{"formula": "cubic spinel cadmium indium oxide", "xc": "DFT-PBEsol", "remark": "doubtful", "hole effective mass mh* harmonically averaged over directions [m_0]": 1.740}
{"formula": "Pb6Se2STe3", "sg": "Cm", "xc": "DFT-r2SCAN", "remark": "doubtful", "hole effective mass mh* harmonically averaged over directions [m_0]": 0.140}
{"formula": "trigonal WSSe", "sg": "P3m1", "case": "2D form, 2-layer slab", "xc": "r2SCAN+D3(BJ)", "hole effective mass mh* harmonically averaged over directions [m_0]": 0.778}
{"formula": "rhombohedral ordered Na0.5Li0.5Ta0.5Nb0.5O3", "sg": "R3", "xc": "DFT (LDA)", "remark": "doubtful", "hole effective mass mh* harmonically averaged over directions [m_0]": 2.568}
{"formula": "orthorhombic GeAsSe", "sg": "Pnna", "case": "2D form, 3-layer slab", "xc": "PBE+D3(BJ)", "hole effective mass mh* harmonically averaged over directions [m_0]": 1.303}
{"formula": "HfSn4S10", "sg": "C2/m", "case": "sheet, 2 layers", "xc": "PBE+D3(BJ)", "remark": "doubtful: the k-mesh, or the interpolation on it, may be too coarse", "hole effective mass mh* harmonically averaged over directions [m_0]": 2.114}
{"formula": "H2Zn4AsPO10", "sg": "P1", "xc": "DFT-r2SCAN", "hole effective mass mh* harmonically averaged over directions [m_0]": 2.887}
{"formula": "monoclinic ordered Hf0.5Zr0.5S2", "sg": "P2/m", "case": "2D form, 2-layer slab", "xc": "PBE+D3(BJ)", "hole effective mass mh* harmonically averaged over directions [m_0]": 0.259}
{"formula": "CaBiS2F", "sg": "P4/nmm", "case": "sheet, 1 layer", "xc": "PBE+D3", "hole effective mass mh* harmonically averaged over directions [m_0]": 0.082}
{"formula": "hexagonal In2SbCl", "sg": "P-6m2", "case": "2D form, 1-layer slab", "xc": "rev-vdW-DF2", "hole effective mass mh* harmonically averaged over directions [m_0]": 2.202}
{"formula": "CsKPO3F", "sg": "Pnma", "xc": "DFT-r2SCAN", "remark": "doubtful", "hole effective mass mh* harmonically averaged over directions [m_0]": 5.335}
{"formula": "orthorhombic ordered Sn0.5Ge0.5Se", "sg": "Pmc2_1", "case": "2D form, 3-layer slab", "xc": "rev-vdW-DF2", "hole effective mass mh* harmonically averaged over directions [m_0]": 0.254}
{"formula": "orthorhombic disodium triselenide", "sg": "Cmc2_1", "xc": "DFT-PBEsol", "remark": "doubtful", "hole effective mass mh* harmonically averaged over directions [m_0]": 0.508}
{"formula": "monoclinic Al2Ga4P2As3Sb", "sg": "Cm", "xc": "DFT-r2SCAN", "hole effective mass mh* harmonically averaged over directions [m_0]": 0.237, "excess enthalpy over a mechanical mixture of Cm Ga6P2As3Sb and Cm Al6P2As3Sb [meV/atom]": 4.512}
{"formula": "2H-stannic sulfide", "xc": "r2SCAN+rVV10", "hole effective mass mh* harmonically averaged over directions [m_0]": 0.881}
{"formula": "monoclinic ordered Na0.5Li1.5CO3", "sg": "C2/m", "xc": "DFT-PBE", "remark": "doubtful", "hole effective mass mh* harmonically averaged over directions [m_0]": 3.742}
{"formula": "SnGe7Se5Te2S", "sg": "Pm", "xc": "rev-vdW-DF2", "hole effective mass mh* harmonically averaged over directions [m_0]": 0.414, "excess enthalpy over a mechanical mixture of Pm SnGe7Se5Te3 and Pm SnGe7Se5S3 [meV/atom]": 6.937}
{"formula": "rhombohedral HfZrTiS6", "sg": "R3", "xc": "DFT (LDA)", "hole effective mass mh* harmonically averaged over directions [m_0]": 0.626}
{"formula": "Hf4Ni4SiGe3", "sg": "P-43m", "xc": "DFT-PBE", "hole effective mass mh* harmonically averaged over directions [m_0]": 0.535, "largest normal-mode wavenumber at the simulation cell's Brillouin-zone center [cm⁻¹]": 306.8, "excess enthalpy over a mechanical mixture of F-43m HfNiSi and F-43m HfNiGe [meV/atom]": 0.109}
{"formula": "rhombohedral ordered Mg0.5Hg0.5S", "sg": "R3m", "xc": "DFT-PBE", "hole effective mass mh* harmonically averaged over directions [m_0]": 0.290, "GH [GPa]": 17.32, "Young's modulus (Voigt–Reuss–Hill average) [GPa]": 46.83, "elastic modulus C11 [GPa]": 82.88, "elastic modulus C12 [GPa]": 42.19}
{"formula": "orthorhombic Mg3Cd2BeZn2S8", "sg": "Cmm2", "xc": "DFT-PBEsol", "remark": "doubtful", "hole effective mass mh* harmonically averaged over directions [m_0]": 0.578}
{"formula": "orthorhombic ZrSnSiGeO8", "sg": "Pmmm", "xc": "mBJ", "hole effective mass mh* harmonically averaged over directions [m_0]": 2.952}
{"formula": "monoclinic ordered Hf0.8Zr0.2Se2", "sg": "C2/m", "xc": "r2SCAN+rVV10", "hole effective mass mh* harmonically averaged over directions [m_0]": 0.542}
{"formula": "Al4As3P", "sg": "P-43m", "xc": "RPBE", "hole effective mass mh* harmonically averaged over directions [m_0]": 0.258, "GH [GPa]": 41.33, "Young's modulus (Voigt–Reuss–Hill average) [GPa]": 102.9, "largest normal-mode wavenumber at the simulation cell's Brillouin-zone center [cm⁻¹]": 378.5, "excess enthalpy over a mechanical mixture of F-43m AlP and F-43m AlAs [meV/atom]": 6.280, "Poisson's ratio from the Hill-averaged bulk and shear moduli": 0.245}
{"formula": "MgCd3O4", "sg": "P3m1", "xc": "DFT-r2SCAN", "hole effective mass mh* harmonically averaged over directions [m_0]": 0.471}
{"formula": "Sb2SeTe2", "sg": "R3m", "xc": "rev-vdW-DF2", "remark": "doubtful: the gap is so narrow that the bands may be inverted", "hole effective mass mh* harmonically averaged over directions [m_0]": 0.212}
{"formula": "orthorhombic GeS", "sg": "Pnma", "case": "sheet, 2 layers", "xc": "rev-vdW-DF2", "remark": "doubtful", "hole effective mass mh* harmonically averaged over directions [m_0]": 1.397}
{"formula": "SnSi2Ge3", "sg": "Imm2", "xc": "GLLB-SC", "hole effective mass mh* harmonically averaged over directions [m_0]": 0.109}
{"formula": "orthorhombic YSc3InN5", "sg": "Imm2", "xc": "DFT-PBEsol", "hole effective mass mh* harmonically averaged over directions [m_0]": 0.482}
{"formula": "PbTiCl6", "sg": "R3", "case": "sheet, 1 layer", "xc": "PBE+D3(BJ)", "remark": "doubtful", "hole effective mass mh* harmonically averaged over directions [m_0]": 1.853}
{"formula": "rhombohedral ordered In0.5Ga0.5S0.5Se0.5", "sg": "R3m", "xc": "rev-vdW-DF2", "hole effective mass mh* harmonically averaged over directions [m_0]": 0.190}
{"formula": "triclinic Rb3Ag2AuC6N6", "sg": "P-1", "xc": "DFT-PBE", "remark": "doubtful", "hole effective mass mh* harmonically averaged over directions [m_0]": 2.362}